Calculated properties

When Co2Si3W (P-4m2) is calculated with SCAN, the calculated lowest direct bandgap is 0.620 eV. When Hf3TiS6Se2 (C2/m) is calculated with HSE06, the calculated lowest direct bandgap is 0.917 eV. When Cd2Hg2MgTe5 (I-4m2) (+1% uniaxial strain along [001]) is calculated with r2SCANh, the calculated lowest direct bandgap is 1.048 eV. When Cs3F3O3Te (R3) is calculated with r2SCAN0, the calculated lowest direct bandgap is 5.858 eV. We ran HSE12 on AgKO2 (Pmmm) and found that its calculated lowest direct bandgap is 3.345 eV and its hole effective mass (harmonic mean over directions) is 1.660 m_0. When ditellurium iodide (Te2I) (C2/m) (+2.25% shear strain between [001] and [010]) is calculated with HSE06+D3, the calculated lowest direct bandgap is 1.353 eV, the energy difference ΔE with respect to the unstrained lattice is 0.624 meV/atom and the shear stress component is 0.230 GPa. When C4H3BrN2 (P21/c) is calculated with DD-PBE0, the calculated lowest direct bandgap is 5.942 eV. When Mg4O5Sn (I4) is calculated with MS2, the calculated lowest direct bandgap is 2.802 eV. We ran TPSSh on Y3ScO6 (R-3) and found that its calculated lowest direct bandgap is 5.664 eV. We ran TM on lithium cyanide (LiCN) (Pnma) and found that its calculated lowest direct bandgap is 5.846 eV. We ran evGW0@r2SCAN on AlClH4Na2O4 (P4/nmm) and found that its calculated lowest direct bandgap is 8.277 eV. When C2H6Zn (P21/c) (at 3 GPa) is calculated with PBEsol+D3(BJ), the calculated lowest direct bandgap is 4.300 eV.